* Li₂O(111) (Fm3̄m) on top of 6H SiC(0001)B: r²SCAN+rVV10 with HSE06 band edges valence band discontinuity ΔE_v (positive if higher in Li₂O) -1.67 eV, conduction band discontinuity ΔE_c (positive if higher in Li₂O) 2.09 eV